Simulation summary

With DFT-r2SCAN, we obtain for HfTaNb in #156 an in-plane ρ0 × λ (⊥ c) of 9.856 10⁻¹⁶ Ω m² and a ρ0 × λ (∥ c) of 5.944 10⁻¹⁶ Ω m².
With DFT-r2SCAN, we obtain for Ba2CaAu in #123 an in-plane ρ0 × λ (⊥ c) of 18.32 10⁻¹⁶ Ω m² and a ρ0 × λ (∥ c) of 25.32 10⁻¹⁶ Ω m².
Calculations on VTaC2 in #166 (at the lattice parameters of HfTaC2) with DFT-PBEsol yield an in-plane ρ0 × λ (⊥ c) of 9.057 10⁻¹⁶ Ω m² and a ρ0 × λ (∥ c) of 14.48 10⁻¹⁶ Ω m².
With DFT-r2SCAN, we obtain for Mo in Im-3m (-3% uniaxial strain along [001]) an in-plane ρ0 × λ (⊥ c) of 6.186 10⁻¹⁶ Ω m², a ρ0 × λ (∥ c) of 5.980 10⁻¹⁶ Ω m², a strain energy of 19.21 meV atom⁻¹ and a stress along the uniaxial loading direction (positive for tension) of -13.12 GPa.
With DFT-r2SCAN, we obtain for ZrZnGa2 in #123 an in-plane ρ0 × λ (⊥ c) of 14.40 10⁻¹⁶ Ω m² and a ρ0 × λ (∥ c) of 14.04 10⁻¹⁶ Ω m².
With GAM, we obtain for TiAuAl in #187 an in-plane ρ0 × λ (⊥ c) of 21.25 10⁻¹⁶ Ω m² and a ρ0 × λ (∥ c) of 7.648 10⁻¹⁶ Ω m².
Calculations on Mo2GaC in P-6m2 with DFT-r2SCAN yield an in-plane ρ0 × λ (⊥ c) of 9.000 10⁻¹⁶ Ω m² and a ρ0 × λ (∥ c) of 20.00 10⁻¹⁶ Ω m².
With DFT-PBEsol, we obtain for Mg3RhCu2 in P4/mmm an in-plane ρ0 × λ (⊥ c) of 11.10 10⁻¹⁶ Ω m², a ρ0 × λ (∥ c) of 9.796 10⁻¹⁶ Ω m², a Poisson's ratio (Voigt–Reuss–Hill average) of 0.277, a vL (polycrystal) of 5.176 km/s, a polycrystalline transverse sound velocity of 2.875 km/s and a Debye temperature from elastic wave velocities of 387.0 K.
Calculations on LaCdZnAl2 in #119 with DFT-PBEsol yield an in-plane ρ0 × λ (⊥ c) of 19.38 10⁻¹⁶ Ω m², a ρ0 × λ (∥ c) of 18.18 10⁻¹⁶ Ω m², a Poisson's ratio (Voigt–Reuss–Hill average) of 0.241, a vL (polycrystal) of 4.798 km/s, a polycrystalline transverse sound velocity of 2.802 km/s and a Debye temperature from elastic wave velocities of 335.4 K.
With DFT-PBEsol, we obtain for BaZn2PtAu in #107 an in-plane ρ0 × λ (⊥ c) of 13.46 10⁻¹⁶ Ω m², a ρ0 × λ (∥ c) of 14.73 10⁻¹⁶ Ω m², a Poisson's ratio (Voigt–Reuss–Hill average) of 0.388, a vL (polycrystal) of 3.152 km/s, a polycrystalline transverse sound velocity of 1.349 km/s and a Debye temperature from elastic wave velocities of 164.1 K.
With DFT-r2SCAN, we obtain for Mg2AuIn in #123 (remark: doubtful) an in-plane ρ0 × λ (⊥ c) of 9.345 10⁻¹⁶ Ω m².
Calculations on LaRu2GeSi in #107 with DFT-PBEsol yield an in-plane ρ0 × λ (⊥ c) of 24.00 10⁻¹⁶ Ω m², a ρ0 × λ (∥ c) of 9.283 10⁻¹⁶ Ω m², a Poisson's ratio (Voigt–Reuss–Hill average) of 0.274, a vL (polycrystal) of 5.281 km/s, a polycrystalline transverse sound velocity of 2.945 km/s and a Debye temperature from elastic wave velocities of 373.8 K.
Calculations on Pt (uniaxial [111] strain of +3%) with r2SCAN+rVV10 yield an in-plane ρ0 × λ (⊥ c) of 3.495 10⁻¹⁶ Ω m², a ρ0 × λ (∥ c) of 4.154 10⁻¹⁶ Ω m², a strain energy of 7.262 meV atom⁻¹ and a stress along the uniaxial loading direction (positive for tension) of 5.442 GPa.
With DFT-r2SCAN, we obtain for WAlN2 in #156 an in-plane ρ0 × λ (⊥ c) of 15.78 10⁻¹⁶ Ω m² and a ρ0 × λ (∥ c) of 7.872 10⁻¹⁶ Ω m².
Calculations on Cu (ε = +2% along [001], all other strain components zero) with DFT-r2SCAN yield an in-plane ρ0 × λ (⊥ c) of 6.666 10⁻¹⁶ Ω m², a ρ0 × λ (∥ c) of 6.628 10⁻¹⁶ Ω m², a strain energy of 2.534 meV atom⁻¹ and a stress along the uniaxial loading direction (positive for tension) of 3.647 GPa.
Calculations on Hf2Au3Li in #99 with DFT-PBEsol yield an in-plane ρ0 × λ (⊥ c) of 21.02 10⁻¹⁶ Ω m², a ρ0 × λ (∥ c) of 43.83 10⁻¹⁶ Ω m² and a Poisson's ratio (Voigt–Reuss–Hill average) of 0.387.
With DFT-r2SCAN, we obtain for AlZr in #129 an in-plane ρ0 × λ (⊥ c) of 7.606 10⁻¹⁶ Ω m² and a ρ0 × λ (∥ c) of 21.79 10⁻¹⁶ Ω m².
Calculations on TaZnAl2 in #139 with BEEF-vdW yield an in-plane ρ0 × λ (⊥ c) of 14.99 10⁻¹⁶ Ω m² and a ρ0 × λ (∥ c) of 16.28 10⁻¹⁶ Ω m².
Calculations on HfTa2Mo in P4/mmm with DFT-r2SCAN yield an in-plane ρ0 × λ (⊥ c) of 5.387 10⁻¹⁶ Ω m² and a ρ0 × λ (∥ c) of 10.48 10⁻¹⁶ Ω m².
With DFT-PBEsol, we obtain for AuCuAl in #156 an in-plane ρ0 × λ (⊥ c) of 9.786 10⁻¹⁶ Ω m² and a ρ0 × λ (∥ c) of 10.22 10⁻¹⁶ Ω m².
With DFT-r2SCAN, we obtain for ScAg2Ga in #123 (at the lattice parameters of ScPd2Ga) an in-plane ρ0 × λ (⊥ c) of 10.92 10⁻¹⁶ Ω m² and a ρ0 × λ (∥ c) of 16.75 10⁻¹⁶ Ω m².
Calculations on Ba2CaAl in #123 with DFT-r2SCAN yield an in-plane ρ0 × λ (⊥ c) of 21.22 10⁻¹⁶ Ω m² and a ρ0 × λ (∥ c) of 49.63 10⁻¹⁶ Ω m².
With DFT-PBEsol, we obtain for Ta3In in #123 an in-plane ρ0 × λ (⊥ c) of 14.80 10⁻¹⁶ Ω m², a ρ0 × λ (∥ c) of 25.26 10⁻¹⁶ Ω m², a Poisson's ratio (Voigt–Reuss–Hill average) of 0.295, a vL (polycrystal) of 4.311 km/s, a polycrystalline transverse sound velocity of 2.322 km/s and a Debye temperature from elastic wave velocities of 292.6 K.
Calculations on Nb2V3Al in #166 with DFT-PBEsol yield an in-plane ρ0 × λ (⊥ c) of 9.439 10⁻¹⁶ Ω m², a ρ0 × λ (∥ c) of 10.55 10⁻¹⁶ Ω m², a Poisson's ratio (Voigt–Reuss–Hill average) of 0.328, a vL (polycrystal) of 6.383 km/s, a polycrystalline transverse sound velocity of 3.228 km/s and a Debye temperature from elastic wave velocities of 438.1 K.